Crystal	Symmetry	experiment	Theory	Anisotropic Migdal–Eliashberg critical temperature T_c calculated with r²SCAN [K]
Hf3Tc2Zn	P-3m1	-	anisotropic Eliashberg theory in r²SCAN	0.0
LiTl2	I4/mmm, No. 139	-	anisotropic Eliashberg theory in r²SCAN	3.2
TlCu4S3	P4/mmm, No. 123	-	anisotropic Eliashberg theory in r²SCAN	0.3
Zr4Ni4Sn3Sb	P-43m, No. 215	-	anisotropic Eliashberg theory in r²SCAN	0.0
L12 ScAl3	Pm-3m	-	anisotropic Eliashberg theory in r²SCAN	0.0
Tc2RuSi2	I4/mmm, No. 139	-	anisotropic Eliashberg theory in r²SCAN	4.3
ThIrSi	P6_3/mmc, No. 194	ThIrSi (tetragonal, I41md): superconducting temperature 6.5 K	anisotropic Eliashberg theory in r²SCAN	13.6
Y2SiS	I41/amd	-	anisotropic Eliashberg theory in r²SCAN	0.0